MgRuAl2 (space group Fm-3m), (110) facet by r2SCAN → workfunction 3.88 eV
NaGa3Ge (space group P4/mmm), (001) facet by r2SCAN → workfunction 3.54 eV
NiCu4Ge (space group P-3m1), (11-20) facet, without spin polarization by r2SCAN → workfunction 4.86 eV
CsCl-type MgPd (space group Pm-3m), (110) facet by r2SCAN → workfunction 4.12 eV